Within r²SCAN+rVV10, the reaction O-H* + O-Y(MeCp)2* → (O)2Y(MeCp)* + MeCpH (later ligand exchange; following O-H* + Y(MeCp)3 → O-Y(MeCp)2* + MeCpH; the grafted Y is bonded to one O and one OH of the surface) on non-crystalline SiO2 bearing 4.1 surface OH groups per nm² (simulation box cross-sectional area: 1.45 nm2) (remark: one patch of a glass that a learned potential made) is found to have a saddle-point distance R(H···C) of the bond formed in the reaction of 1.36 Å, a TS bond length of the scissile O-H bond of 1.31 Å, a Y-C distance at the transition state (a bond that the reaction breaks, shortest of 5) of 2.68 Å, a Y-C distance at the transition state (a bond that the reaction breaks, longest of 5) of 2.80 Å and a lower limit for the imaginary reaction-coordinate frequency of the activated complex of 1172 cm-1.